compound & symmetry & system & method & remark & result \\
\hline
1T-ZrTe2 & P-3m1 & - & r²SCAN+D3(BJ) & - & mean atomic volume 30.8 Å³/atom \\
La4Pd2Zn2BC & I4/mmm & - & PBEsol+DMFT & - & theoretical band gap 0.00 eV \\
Ga4SiO8 & No. 12 & - & r²SCAN & - & minimum first-shell coordination distance d_min of Si 1.718 Å; maximum first-shell Si–neighbour separation r_max 1.880 Å \\
In4Si3GeO14 & P1 & - & optB88-vdW & - & theoretical band gap 2.71 eV \\
Zn3Mg2S4Se & No. 44 & - & GGA-PBEsol & - & mean atomic volume 21.1 Å³/atom \\
In2AlGa2As5 & No. 160 & - & GGA-PBEsol & - & formation energy -0.26 eV atom⁻¹ \\
SrAg2P & I-4m2 & - & GGA-PBEsol & without LO-TO splitting & highest Γ-point phonon frequency 313 cm-1 \\
Al4GaInN3P3 & No. 8 & [100] axis strained by +3%, remaining dimensions unchanged & HSE & - & theoretical direct band gap 0.963 eV; elastic strain energy 9.166 meV atom⁻¹; applied uniaxial stress (σ > 0 for tension) 6.110 GPa \\
HfIr4Al3 & P4/mmm & - & PET-OMat-S (machine-learned potential) & - & mean atomic volume 14.8 Å³/atom \\
Al4N3P & No. 156 & at 12 GPa & r²SCAN & - & softest optical mode frequency at q = 0 (negative if unstable) 102.5 cm-1 \\
Al2Ti & No. 180 & constrained to the TiSi2 lattice & LDA & - & D(E) averaged from about 0.2 eV below to about 0.2 eV above EF 1.259 states/eV per atom \\
Ag5CuHf6 & No. 35 & - & N12 & - & D(E) averaged from about 0.4 eV below to about 0.4 eV above EF 0.516 states/eV per atom \\